Q: What does r2SCAN+rVV10 give for the reaction O(surface) + F2(g) → 2 F(surface) + 1/2 O2(g) on fluorinated anatase TiO2(001), with 4.7 terminal F per nm², after replacing 1.6 O per nm² by 2 F each (1.28 nm² cell) (remark: not checked against measurements; a rebuilt layer, which a real surface needn't reach)?
A: The average ΔE of reaction over the coverage range from zero to the present coverage is -4.69 eV.

Q: What does PBEsol ΔSCF on HSE06 geometries give for an O atom (bonded to 1 C at 1.42 Å and 1 Si at 1.61 Å with an angle of 121°; bonded to the added C; 3.9 Å into the amorphous SiO2 from the interface) at an O dangling bond (backed by one Si) with added CH3 (charge 0; 4.8 Å into the amorphous SiO2 from the interface) in a stack of Si(001)–SiO2 interface (remark: atoms' shifts narrowly missed their lab check; one small model of the interface)?
A: The O 1s BE shift vs. the same atom without the defect is -0.08 eV, the O 1s chemical shift due to initial-state effects, relative to the same atom in the defect-free system is 0.20 eV and the O 1s chemical shift due to final-state effects, relative to the same atom in the defect-free system is -0.28 eV.

Task: estimate the HSE06 result for Hg_Sn in tetragonal rutile SnO2 (net spin 1 μB at charge +1 and 2 μB at charge 0) (remark: such barriers missed their lab check, and real ones can be far lower).
Answer: classical electron capture barrier at charge +1 from the configuration coordinate diagram 0.39 eV, electron capture barrier from Marcus theory (initial charge state +1) 0.59 eV, ΔEb for hole capture, q = 0 (classical, from potential energy curves along the configuration coordinate) 0.02 eV and Marcus-theory energy barrier to hole capture, initial charge 0 0.03 eV

Q: What does transition-state theory on HSE06-D3(BJ)//r2SCAN+rVV10 with a ωB97M-V cluster correction give for the etch step (*Si)2(*SiH)Si(NH2) + H2O(g) + H2O(g) → (*Si)2Si(NH2)(OH) + *SiH2 + H2O(g) (H2O breaking the Si-Si dimer bond, with a second H2O as the proton's relay) on Si(100)-(2×1) surface with one NH2 and one H per dimer (all NH2 on the same side of the dimer row) (1.18 nm² cell) (remark: r2SCAN+rVV10 missed its lab check on barriers; the saddle may be that of another motion)?
A: The common logarithm of the rate coefficient in s⁻¹ for crossing the barrier from the adsorbed state at 25 °C is -15.7, the common logarithm of the rate coefficient in s⁻¹ for crossing the barrier from the adsorbed state at 250 °C is -4.1 and the common logarithm of the rate coefficient in s⁻¹ for crossing the barrier from the adsorbed state at 600 °C is 2.1.

Task: estimate the r2SCAN on r2SCAN+rVV10 geometries result for one triplet O2 molecule in GeS2 with an amorphous structure (at one cell's lowest site, centred 3.74 Å from the nearest atom of the undisturbed glass, closest contact O to S 3.37 Å) (remark: not checked against measurements; a learned potential made the glass; the search can miss sites where the gas takes an electron or reacts).
Answer: E(host + dissolved gas) − E(host) − E(free gas) -0.09 eV

Task: estimate the HSE06 result for a nearest-neighbor Zn_In–v_In pair in bixbyite In2O3 (Ia-3, cubic) (in its lowest form at each charge) (remark: the supercell may bias an open shell's anisotropy; not checked against measurements).
Answer: lowest principal value of the elastic dipole tensor for q = -1, EF = E_VBM (positive = expansive) -6.6 eV, P2 (principal elastic dipole components ordered P1 ≤ P2 ≤ P3, positive = expansive), q = -1, EF = E_VBM 0.9 eV and P_max(q = -1, EF = E_VBM), largest eigenvalue of the elastic dipole tensor (positive = expansion) 2.9 eV

Task: estimate the rev-vdW-DF2 result for Zn_5 cluster on β-Si3N4(10-10) with 4.5 NH2 and 4.5 NH groups per nm² (lowest form found, unreacted with the surface) (remark: the same calculation in r2SCAN+rVV10 missed its lab check).
Answer: binding energy per atom relative to isolated adatoms (positive = bound) 0.18 eV, energy per atom relative to the bulk metal 0.73 eV, cohesive energy per atom of the adsorbed cluster, including its bonding to the surface, vs. free atoms (positive = bound) 0.38 eV and dissociation energy into adsorbed 3-atom and 2-atom clusters 0.72 eV

Task: estimate the r2SCAN result for a nearest-neighbor Sr_Hf–Cu_i pair in baddeleyite-type HfO2 (charge +1, atom: Cu with 4 O at 1.82 to 1.84 Å and 2 Hf at 2.58 Å, part of the defect).
Answer: Cu Bader charge q (ground state) 1.12 e

Q: What does rev-vdW-DF2 give for RhO adsorbed on the Rh (100) facet?
A: The shortest Rh-Rh bond length at the adsorbate/surface interface is 2.52 Å, the minimum bond length from adsorbed-species oxygen to surface rhodium is 2.00 Å and the rhodium–oxygen bond length in the adsorbate is 1.95 Å.

Task: estimate the r2SCAN+rVV10 result for wurtzite AlN with Be on 4.17% of the cation sites and Ti on 4.17% of the cation sites (stress-free, one quasi-random Al44Be2Ti2N48 cell).
Answer: piezoelectrically stiffened longitudinal sound velocity along the c axis 10.86 km/s

Q: What does r2SCAN on r2SCAN+rVV10 geometries give for a Cl atom (in Cl2HSi; bonded to Si; accepting an H bond from O; one of 2 alike) of reacted SiHCl3 (split into Cl2HSi (on O) and Cl (on La)) on hydroxylated hexagonal La2O3(0001) with a surface OH concentration of 10.0 × 10¹⁴ cm⁻² (coverage 0.83 per nm²) (remark: one of several forms of this termination; the surface is metastable, as it has a lower form; other products may be lower)?
A: The ground-state QTAIM charge of Cl is -0.76 e and the CLS_max − CLS_min for Cl 2p3/2 over like atoms (initial state) is 0.09 eV.

Q: What does r2SCAN give for Y diffusion along the Σ11 (113)[1-10] symmetric tilt grain boundary in fcc Ir (remark: this method missed its lab check)?
A: The migration energy of the substitutional yttrium–iridium vacancy complex along [1-10] is 3.57 eV and the migration energy of the substitutional yttrium–iridium vacancy complex along [33-2] is 4.22 eV.

Task: estimate the PBEsol result for v_W-mediated Mo_W diffusion in bcc W (path: the lowest for long-range travel) (remark: a rival form or path lies close; this method missed its lab check).
Answer: lowest eigenvalue of the saddle-point elastic dipole tensor relative to the orientation-averaged ground state (positive for lattice expansion) -4.9 eV, intermediate principal value of the saddle-point elastic dipole tensor relative to the orientation-averaged ground state (positive = expansive) 4.2 eV and largest eigenvalue of ΔPij = Pij(saddle) − ⟨Pij(ground state)⟩ averaged over orientations (positive for lattice expansion) 4.3 eV

Task: estimate the r2SCAN+rVV10 result for an Al atom (in CH3AlCl; bonded to C and Cl, and to 2 O of the surface) of reacted AlMe2Cl (split into CH3AlCl (on O) and C2H6 (with CH3 from the slab, with no bond to the surface)) on α-cristobalite SiO2(101) slab carrying 4.9 OCH3 per nm² of surface (coverage 0.61 per nm²) (remark: other products may be lower).
Answer: bonded Al–C distance 1.94 Å, bonded Al–Cl distance 2.15 Å, minimum Al–O bond distance to the substrate 1.73 Å, longest adsorbate–surface Al–O bond 1.98 Å and height relative to the topmost heavy atom of the surface before adsorption -0.1 Å

Task: estimate the HSE06 result for Ag_i in zircon-type HfSiO4 (remark: a lower state may be missing; the carriers may be the host's own; less sure for a partly filled d or f shell; a charge may not be stable; the host's gap may be too narrow; this method missed its lab check).
Answer: E(+3/+2) - E_VBM 0.18 eV and E_CBM - E(+3/+2) 7.06 eV

Task: estimate the r2SCAN on HSE06 geometries result for Ca on Al's site next to Ge on Al's site in α-Al2O3 (R-3c) (charge -1, spin 1/2, about C3 symmetry, nucleus: Ge with 6 O at 2.02 to 2.05 Å, part of the defect and with the most spin) (remark: this charge is never the stable one; the isotropic part lacks core polarization).
Answer: isotropic hyperfine coupling A_iso of the ⁷³Ge nucleus -1556 MHz and ⁷³Ge axial hyperfine parameter b (defined by A∥ = a + 2b) -2.38 MHz

Q: What does rev-vdW-DF2 give for the overall reaction 5 MoI4(g) + 8 SiH3CH3(g) → Mo5Si3(s) + 5 SiI4(g) + 8 H2(g) + 8 CH4(g) (remark: this method missed its lab check, putting depositions too far uphill)?
A: The reaction energy (electronic) is -14.22 eV, the reaction free energy ΔG(T = 200 °C, pi = 1 bar for each gas) is -16.88 eV, the reaction free energy ΔG(T = 300 °C, pi = 1 bar for each gas) is -17.45 eV and the reaction free energy ΔG(T = 400 °C, pi = 1 bar for each gas) is -18.03 eV.

Q: What does LAK on r2SCAN geometries give for an O atom (bonded to 1 In, 1 Ga and 2 Zn; 2.96 Å from the defect) at an O vacancy holding one H (charge -1; as H on metal; the missing O was bonded to 1 In and 2 Ga; nearest metals Ga at 1.7 Å, Ga at 1.8 Å, In at 2.4 Å, Zn at 2.8 Å and Zn at 3.2 Å) in amorphous InGaZnO4 (remark: such values missed their lab check; a learned potential made the glass; metals trap two of the electrons, and in HSE06 such forms are almost never as stable as charge +1)?
A: The NQCC C_Q for ¹⁷O is -1.88 MHz.

Task: estimate the HSE06 result for Pd on Al's site in wurtzite AlN (P63mc) (net spin 3 μB at charge 0 and 2 μB at charge -1).
Answer: E(0/-1) - E_VBM 2.50 eV and E_CBM - E(0/-1) 3.10 eV

Task: estimate the r2SCAN ΔSCF on r2SCAN+rVV10 geometries result for a surface O atom (bonded to H and Si, and to In of the adsorbate; donating an H bond to N; 1.0 Å below the adsorbate-free surface's top heavy atom) beside intact adsorbed InMe3 on amorphous Si2N2O with 1.7 NH2, 3.4 OH and 3.4 NH per nm² (coverage 0.85 per nm²) (remark: its lab check passed, but had no case like this; one small patch, and a learned potential made the glass; the surface is metastable, as it has a lower form).
Answer: O 1s core-level binding energy (CLBE, from the surface's pre-adsorption vacuum level, aligned to one measured peak) 537.26 eV, O 1s chemical shift referenced to the substrate's own O 1s line 0.91 eV, O 1s initial-state shift vs. the substrate line 0.57 eV and O 1s XPS shift due to final-state effects, measured from the substrate's own peak 0.34 eV

Q: What does a mean-field microkinetic model on rev-vdW-DF2 (worse than guessing on published processes) give for thermal ALD of Ru on Ru(10-15) from Ru(Me-amd)2(CO)2, then O3 (doses: 10 Pa for 2 s then 100 Pa for 10 s, with 5 s purges, Me-amd: N,N'-dimethylacetamidinate) (remark: this model missed its lab check; every site acts as a step edge in the model; the precursor already loosens a ligand as it lands; the model has no sink for the precursor's carbon, so any that stays limits growth; saturation is unsure, as dense layers rebuild the surface; rests on which adsorbates are assumed to crowd each other; the precursor may go on decomposing, so the real window may end far lower; the film may be impure; by-products leave only because the model's crowding weakens their binding)?
A: The minimum temperature of the ALD window, scanned from 50 to 400 °C is 225 °C.

Q: What does PBEsol at r2SCAN's lattice give for N on O's site next to a vacancy of O in rutile GeO2 (P42/mnm) (charge +4, C1 but nearly Cs symmetry, local vibrational mode: the 2nd highest of 2, mainly a stretch of Ge-N) (remark: its lab check passed, but had no case like this)?
A: The wave number within the harmonic approximation is 953 1/cm.

Q: What does r2SCAN+rVV10 give for the etch step HBr(g) → Br (on 3 Ti) + H (on 3 Ti) (HBr breaking its H-Br bond) on TiN(111) with Ti termination, clean (0.93 nm² cell) (remark: its electronic state is in doubt; r2SCAN+rVV10's magnetism here may be an artefact)?
A: The zero-point energy correction to the reaction energy, from separated reactants to product is 0.07 eV.

Task: estimate the RPBE//r2SCAN+rVV10 result for the removal of one surface atom as GaF3(g) on F adsorbed on clean GaAs(110), coverage 3.0 nm⁻² (1.35 nm² cell) (remark: not checked against measurements; a rebuilt layer, which a real surface needn't reach; an upper bound).
Answer: lowest-energy removal cost among the sites examined, any ligands taken off the surface 3.58 eV

Task: estimate the r2SCAN result for an O atom (bonded to 1 In and 3 Zn; 3.53 Å from the defect) at an O vacancy (charge +2; the missing O was bonded to 2 In and 2 Zn; nearest metals In at 2.2 Å, Zn at 2.3 Å, Zn at 2.5 Å, In at 2.7 Å and Zn at 2.9 Å) in indium zinc oxide (amorphous, 1 In per 1 Zn) (remark: such values missed their lab check; a learned potential made the glass; includes a lasting rearrangement of the glass).
Answer: NQCC C_Q for ¹⁷O -2.63 MHz and quadrupolar asymmetry 0.71

Task: estimate the r2SCAN result for H on Sb's site in zinc-blende GaSb (F-43m) (neutral, H relaxed off the site, like an interstitial beside a vacancy) (remark: rough, as an atom is too loosely held to be harmonic).
Answer: longitudinal spring constant between hydrogen and its nearest gallium atom among the neighbors of its relaxed and initial positions 11.8 eV/Å², spring constant for stretching between hydrogen and each of the 2nd through 3rd closest gallium atoms adjacent to it or to its initial position -0.1 eV/Å², H–Sb bond-stretching force constant k (2 closest Sb among the neighbours of H and of its original site) 0.5 eV/Å² and H–Ga stretching force constant for the 4th nearest Ga among the neighbors of H and of its initial site -0.1 eV/Å²

Q: What does r2SCAN+rVV10 give for isolated Sc atom on free-standing monolayer h-BN with a 55-77 Stone-Wales defect (where it lands from above, in a periodic sheet of 72 atoms)?
A: The E_HOMO vs. vacuum level on the side with the atom is -3.89 eV and the E_LUMO − E_vac (atom side) is -2.65 eV.

Task: estimate the RPBE//r2SCAN+rVV10 result for the removal of one surface atom as CF2(g) on initially bare diamond(100), with symmetric dimers (2×1), after adsorbing 11.9 HF per nm² (1.01 nm² cell) (remark: not checked against measurements; an upper bound; r2SCAN+rVV10's magnetism here may be an artefact).
Answer: lowest-energy removal cost among the sites examined, any ligands taken off the surface 7.24 eV

Task: estimate the LAK on r2SCAN geometries result for a Ga atom (bonded to 4 O at 1.85 to 1.88 Å) in gallium zinc oxide (amorphous, 5 Ga per 1 Zn) (defect-free, quenched sample 6) (remark: such values missed their lab check; a learned potential made the glass).
Answer: ⁷¹Ga C_Q 13.5 MHz

Q: What does harmonic transition-state theory on rev-vdW-DF2 give for H loss from Si2H6* to give SiH3SiH2* and H* on the Si-terminated (10-12) facet of TaSi2 already carrying 15.7 F adatoms per nm² (1.53 nm² cell) (remark: this method missed its lab check on clean surfaces' barriers; the surface itself rearranges; the layer rearranges into a lower form than its reference; it may split as it lands; the layer has a lower arrangement that the search missed; counts from the reactant's rearranged layer; the search may have missed a lower arrangement of the layer; may include a further rebuilding of the surface)?
A: The log10 of the forward rate constant in s⁻¹ at 200 °C is 4.3, the log10 of the forward rate constant in s⁻¹ at 300 °C is 5.8 and the log10 of the forward rate constant in s⁻¹ at 400 °C is 6.8.

Task: estimate the r2SCAN result for an In atom (bonded to 5 O; 3.84 Å from the defect) at an O vacancy (charge 0; the missing O was bonded to 3 Ga; nearest metals Ga at 1.4 Å, Ga at 1.7 Å, Ga at 2.4 Å, Ga at 3.5 Å and In at 3.6 Å) in amorphous multicomponent oxide with In, Ga and Zn cations in a mole ratio of 1:4:1 (remark: such values missed their lab check, which had only other elements; a learned potential made the glass).
Answer: C_Q (e²qQ/h) of ¹¹⁵In -280 MHz and quadrupolar asymmetry 0.46

Q: What does optB86b-vdW give for a pair of Al2Se3 monolayers isostructural with α-In2Se3 and stacked as AbBcA (lower, fourfold side down) and BaCcB (upper, fourfold side up) (sites lettered from the bottom, anions in capitals) (remark: not checked against measurements; sensitive to the choice of valence shells)?
A: The spacing of the atomic planes bounding the van der Waals gap is 3.234 Å.